Simulation summary

PBEsol on HSE06 geometries run on bixbyite In2O3, Zn_In–Ga_In center, charge 0, spin 1/2, on the In site with 6 O at a mean 2.18 Å and the In site with 6 O at a mean 2.19 Å, about C1 symmetry, nucleus: In with 6 O at 2.13 to 2.31 Å, 2.31 Å from the atom with the most spin (remark: a lower, rearranged state exists; the isotropic part lacks core polarization) finished: A_iso(¹¹⁵In) = -53.9 MHz, axial component of the ¹¹⁵In hyperfine tensor, (A∥ − a_iso)/2 = -1.97 MHz
PBEsol on HSE06 geometries run on zinc-blende InP (space group F-43m), N on P's site next to a vacancy of In, charge -2, spin 1/2, about Cs symmetry, nucleus: In with 4 P at 2.55 to 2.58 Å, 2.56 Å from the atom with the most spin, mean of 2 alike (remark: the isotropic part lacks core polarization) finished: A_iso(¹¹⁵In) = -61.5 MHz, axial component of the ¹¹⁵In hyperfine tensor, (A∥ − a_iso)/2 = -1.41 MHz